Computed values

PBEsol ΔSCF on r²SCAN+rVV10 geometries gives a surface Hf atom (bonded to 4 F and 4 O; 2.2 Å below the adsorbate-free surface's top heavy atom) beside intact adsorbed H2S on fluorinated (-111) face of monoclinic-phase HfO2 carrying 18.3 fluorine atoms per square nanometer (adsorbed at an areal density of 0.76/nm²) (remark: its lab check passed, but had no case like this; the surface is metastable, as it has a lower form; a bond of the surface opens; less sure for a transition metal in a compound) a XPS chemical shift of Hf 4f7/2 from the substrate component of 0.95 eV.